Computed values

| Formula | Space group | Method | Result |
|---|---|---|---|
| MgLa2Ge | P4/mmm | r²SCAN | nearest neighbours (La–La) 3.06 Å; nearest neighbours (La–Ge) 3.23 Å; nearest neighbours (La–Mg) 3.48 Å |
| Sn9MgLa2 | P4/mmm | r²SCAN | nearest neighbours (Mg–Sn) 3.24 Å; nearest neighbours (Sn–Sn) 3.24 Å; nearest neighbours (La–Sn) 3.35 Å |
| Ba4SbSe2 | I4_1/amd | r²SCAN+rVV10 | nearest neighbours (Ba–Se) 3.21 Å; nearest neighbours (Ba–Sb) 3.43 Å |
| C3H4F3NO | P2_1/c | r²SCAN+rVV10 | nearest neighbours (H–N) 1.03 Å; nearest neighbours (C–H) 1.09 Å; nearest neighbours (C–O) 1.24 Å; nearest neighbours (C–F) 1.34 Å |
| CaKI3 | Cmcm | r²SCAN+rVV10 | nearest neighbours (Ca–I) 3.09 Å; nearest neighbours (K–I) 3.48 Å |
| CaCsAsS4 | P2_1/m | r²SCAN+rVV10 | nearest neighbours (As–S) 2.16 Å; nearest neighbours (Ca–S) 2.84 Å; nearest neighbours (Cs–S) 3.41 Å |
| InEu2 | Pnma | r²SCAN | nearest neighbours (Eu–In) 3.31 Å |
| RbCrF4 | C2/c | r²SCAN+U | nearest neighbours (Cr–F) 1.88 Å; nearest neighbours (Rb–F) 2.83 Å |
| PtPd4Y5 | P4/mmm | r²SCAN | nearest neighbours (Y–Pt) 3.01 Å; nearest neighbours (Y–Pd) 3.02 Å |
| Ta2CTe2 | R-3m | r²SCAN+rVV10 | nearest neighbours (Ta–C) 2.26 Å; nearest neighbours (Ta–Te) 2.81 Å |
| Ba3GdFe2O9 | P3m1 | r²SCAN+U | nearest neighbours (Fe–O) 1.82 Å; nearest neighbours (Gd–O) 2.17 Å; nearest neighbours (Ba–O) 2.77 Å |
| Pu2BeCaN4 | Cmcm | r²SCAN | nearest neighbours (Be–N) 1.66 Å; nearest neighbours (Pu–N) 2.24 Å; nearest neighbours (Ca–N) 2.64 Å |
| VTe4I | P-1 | r²SCAN+rVV10 | nearest neighbours (Te–Te) 2.75 Å; nearest neighbours (V–Te) 2.75 Å; nearest neighbours (Te–I) 3.21 Å |
| VSrKSe4 | P2_1/m | r²SCAN+rVV10 | nearest neighbours (V–Se) 2.26 Å; nearest neighbours (Sr–Se) 3.11 Å; nearest neighbours (K–Se) 3.34 Å |
| VPdAl2 | P4/mmm | r²SCAN | nearest neighbours (Pd–Al) 2.65 Å; nearest neighbours (V–Al) 2.77 Å |
| Sn2IrHf6 | P-62m | r²SCAN | nearest neighbours (Hf–Ir) 2.65 Å; nearest neighbours (Hf–Sn) 3.00 Å |
| FeS | Cmme | r²SCAN+rVV10 | nearest neighbours (Fe–S) 2.29 Å |
| AlRu4Ta3 | P4/mmm | r²SCAN | nearest neighbours (Ru–Al) 2.65 Å; nearest neighbours (Ta–Ru) 2.67 Å |
| Pt6Ru3La14 | P3m1 | r²SCAN | nearest neighbours (La–Ru) 2.62 Å; nearest neighbours (La–Pt) 2.86 Å |
| LaC2AtO6 | C2/c | r²SCAN | nearest neighbours (C–O) 1.25 Å; nearest neighbours (At–O) 2.30 Å; nearest neighbours (La–O) 2.43 Å |
| InAu4Pd | C2/m | r²SCAN | nearest neighbours (Au–Au) 2.83 Å; nearest neighbours (Pd–In) 2.87 Å |
| MoWLaSi2C | Pmmm | r²SCAN | nearest neighbours (W–C) 2.11 Å; nearest neighbours (Mo–C) 2.12 Å; nearest neighbours (Si–Si) 2.46 Å; nearest neighbours (La–C) 2.74 Å |
| SrTi3B4O12 | C2 | r²SCAN+U | nearest neighbours (B–O) 1.34 Å; nearest neighbours (Ti–O) 1.88 Å; nearest neighbours (Sr–O) 2.48 Å |
| C12H9MnO3S | P2_1/m | r²SCAN+rVV10 | nearest neighbours (H–C) 1.08 Å; nearest neighbours (C–O) 1.16 Å; nearest neighbours (C–C) 1.39 Å; nearest neighbours (C–S) 1.71 Å; nearest neighbours (Mn–C) 1.75 Å |